Calculated properties

formula, space group, case, functional, remark, result
Ca2Zn7In, C222, "Li substituting for Zn (site 3 of 5), 1 in 21", hybrid DFT (HSE06), doubtful: it includes the strain energy of another functional's geometry, substitution energy -0.09 eV
Mo5RuIrAl, Pmm2, -, rev-vdW-DF2, -, electronic density of states near the Fermi level (within about 0.4 eV) 0.626 states/eV per atom
HfTiIrAl8, I4/mmm, -, DFT-PBEsol, -, electronic density of states near the Fermi level (within about 0.4 eV) 0.428 states/eV per atom; alloy formation enthalpy from the P4/mmm parent compounds Hf2IrAl8 and Ti2IrAl8 4.399 meV/atom
Lu2MnSe4 spinel, -, -, DFT-PBEsol, -, maximum spin magnetic moment on a single atom 4.253 μ_B
TiNiCu2, P4/nmm, "(101) face, 8.8 Å thick film", DFT-PBEsol, -, surface energy σ 2.46 J m-2
LaMnRuP2, I-4m2, -, r²SCAN+SOC, -, electronic density of states near the Fermi level (within about 0.4 eV) 0.658 states/eV per atom
NpAsS, P4/nmm, "(100) face, 3.8 Å thick film", SOGGA, doubtful: it includes the strain energy of another functional's geometry, surface energy σ 1.19 J m-2
Ag3NbSe2Te2, Cmm2, "neutral native niobium interstitial, 32 atoms per supercell, pure elements as reference", PET-OMat-S (machine-learned potential), -, formation enthalpy 1.17 eV
TiCoSi, P31m, "rhodium-for-titanium substitution, sublattice concentration 1/9", DFT-PBEsol, -, substitution energy 0.47 eV
ScCoC2, P4/nmm, "(100) surface, 8.3 Å film", DFT (r2SCAN), -, workfunction 3.87 eV
delta-Pd2Al3, -, "tungsten-for-aluminum substitution (6-fold site), x_W = 5.56%", r²SCAN-L, -, electronic density of states near the Fermi level (within about 0.4 eV) 0.377 states/eV per atom
V2Ir3Zn, P4/mmm, -, hybrid DFT (HSE06), -, electronic density of states near the Fermi level (within about 0.4 eV) 0.642 states/eV per atom